Calculated properties

At the HSE06+SOC level, hole-type charge carriers in SrCa3S4 (strontium calcium sulfide) (Cmmm, orthorhombic) shows a (S²σ/τ)_max at T = 300 K of 8.9 ×10¹⁰ W/(m K² s), a (S²σ/τ)_max at T = 600 K of 30 ×10¹⁰ W/(m K² s) and a (S²σ/τ)_max at T = 900 K of 52 ×10¹⁰ W/(m K² s).
At the r2SCAN+SOC level, holes in Zn2Al2S5 (P21) shows a (S²σ/τ)_max at T = 300 K of 6.9 ×10¹⁰ W/(m K² s), a (S²σ/τ)_max at T = 600 K of 15 ×10¹⁰ W/(m K² s) and a (S²σ/τ)_max at T = 900 K of 21 ×10¹⁰ W/(m K² s).
At the HSE06+SOC level, hole-type charge carriers in zirconium silicon selenide (P4/nmm, tetragonal) shows a (S²σ/τ)_max at T = 300 K of 35 ×10¹⁰ W/(m K² s), a (S²σ/τ)_max at T = 600 K of 77 ×10¹⁰ W/(m K² s) and a (S²σ/τ)_max at T = 900 K of 92 ×10¹⁰ W/(m K² s).
According to r2SCAN+SOC, n-type conduction in euclase (BeAlSiO4(OH)) has a (S²σ/τ)_max at T = 300 K of 2.8 ×10¹⁰ W/(m K² s), a (S²σ/τ)_max at T = 600 K of 8.2 ×10¹⁰ W/(m K² s) and a (S²σ/τ)_max at T = 900 K of 15 ×10¹⁰ W/(m K² s).
At the r2SCAN+SOC level, hole-type charge carriers in Hg4TeS3 (Pmn21, orthorhombic) (remark: The undoped crystal's own electrons and holes change the coefficient by 10 μV/K or more up to 10¹⁹ per cm³ at 300 K, up to 10²⁰ at 600 K and up to 10²⁰ at 900 K, and the second set's often at heavier doping and lower temperature too. Those values, of which some even have their sign reversed, hang on the gap, and on giving electrons and holes the same relaxation time. r2SCAN usually makes a gap too narrow) shows a (S²σ/τ)_max at T = 300 K of 6.5 ×10¹⁰ W/(m K² s), a (S²σ/τ)_max at T = 600 K of 20 ×10¹⁰ W/(m K² s) and a (S²σ/τ)_max at T = 900 K of 32 ×10¹⁰ W/(m K² s).
At the r2SCAN+SOC level, holes in ZnGaAlTe2Se2 (P1) shows a (S²σ/τ)_max at T = 300 K subject to abs(S) ≥ 100 μV/K of 5.6 ×10¹⁰ W/(m K² s) and a (S²σ/τ)_max at T = 600 K subject to abs(S) ≥ 100 μV/K of 24 ×10¹⁰ W/(m K² s).
At the r2SCAN+SOC level, n-type conduction in half-Heusler LiAlSi (remark: The undoped crystal's own electrons and holes change the coefficient by 10 μV/K or more up to 10¹⁹ per cm³ at 600 K and up to 10²⁰ at 900 K, and the second set's often at heavier doping and lower temperature too. Those values, of which some even have their sign reversed, hang on the gap, and on giving electrons and holes the same relaxation time. r2SCAN usually makes a gap too narrow. HSE06 gives these bands a gap of 0.47 eV) shows a (S²σ/τ)_max at T = 900 K subject to abs(S) ≥ 100 μV/K of 42 ×10¹⁰ W/(m K² s).
According to r2SCAN+SOC, n-type conduction in moganite (silicon dioxide) has a (S²σ/τ)_max at T = 300 K of 3.0 ×10¹⁰ W/(m K² s), a (S²σ/τ)_max at T = 600 K of 8.3 ×10¹⁰ W/(m K² s) and a (S²σ/τ)_max at T = 900 K of 15 ×10¹⁰ W/(m K² s).
At the r2SCAN+SOC level, n-type conduction in Cu2HgSiSeS3 (Cm, monoclinic) (remark: The undoped crystal's own electrons and holes change the coefficient by 10 μV/K or more up to 10¹⁹ per cm³ at 900 K, and the second set's often at heavier doping and lower temperature too. Those values hang on the gap, and on giving electrons and holes the same relaxation time. r2SCAN usually makes a gap too narrow. HSE06 gives these bands a gap of 1.39 eV) shows a (S²σ/τ)_max at T = 300 K subject to abs(S) ≥ 100 μV/K of 1.6 ×10¹⁰ W/(m K² s) and a (S²σ/τ)_max at T = 600 K subject to abs(S) ≥ 100 μV/K of 10 ×10¹⁰ W/(m K² s).
At the r2SCAN+SOC level, n-type conduction in defect chalcopyrite zinc indium selenide shows a (S²σ/τ)_max at T = 300 K of 1.5 ×10¹⁰ W/(m K² s), a (S²σ/τ)_max at T = 600 K of 4.1 ×10¹⁰ W/(m K² s) and a (S²σ/τ)_max at T = 900 K of 7.3 ×10¹⁰ W/(m K² s).
At the HSE06+SOC level, holes in Cu4HfTe4 (I-42m) shows a (S²σ/τ)_max at T = 300 K subject to abs(S) ≥ 100 μV/K of 12 ×10¹⁰ W/(m K² s).
At the HSE06+SOC level, n-type conduction in Ba3SrSi2 (barium strontium silicide) (Pmc21, orthorhombic) shows a (S²σ/τ)_max at T = 300 K subject to abs(S) ≥ 100 μV/K of 3.0 ×10¹⁰ W/(m K² s) and a (S²σ/τ)_max at T = 600 K subject to abs(S) ≥ 100 μV/K of 11 ×10¹⁰ W/(m K² s).